* Cd₂Sb₃I (C2/c, monoclinic), start: r²SCAN: G0W0@r²SCAN least direct gap by G0W0 from r2SCAN 1.68 eV, excess of the least direct gap over the band gap by G0W0 from r2SCAN 0.25 eV
* Li2CdSiTe4 (I-4), start: r²SCAN: G0W0@r²SCAN least direct gap by G0W0 from r2SCAN 3.15 eV, excess of the least direct gap over the band gap by G0W0 from r2SCAN 0.19 eV
* Be9Zn3As4Te6 (C222), start: r²SCAN: G0W0@r²SCAN least direct gap by G0W0 from r2SCAN 1.71 eV, excess of the least direct gap over the band gap by G0W0 from r2SCAN 0.00 eV
* Sc₂Ti₅O₁₃ (Cmcm, orthorhombic), start: r²SCAN: G0W0@r²SCAN least direct gap by G0W0 from r2SCAN 4.56 eV, excess of the least direct gap over the band gap by G0W0 from r2SCAN 0.22 eV